tetragonal SiS2 (I-42d), (110) surface, 10.0 Å film; PBE; average nearest-neighbor distance 2.095 Å; slab thickness between the outermost nuclei 9.806 Å; smallest interatomic separation 1.951 Å
PdPtTe4O10 (P-1); HSE06; calculated minimum vertical band gap 2.067 eV
ordered Mg0.25Zn0.75O (Pm), Cu substitutional on Zn (Cu_{Zn}) (site 2 of 6), 1 in 12; PBEsol; lattice parameter a 5.558 Å; b-axis lattice constant 3.228 Å; c-axis lattice parameter 10.71 Å; doped-site bond distance d_avg, averaged over the 4 nearest neighbours 1.980 Å; volumetric strain based on volume per atom -0.207 %
Y2Sc2AlIn3N8 (P2); LDA; electron band mass 0.18 m₀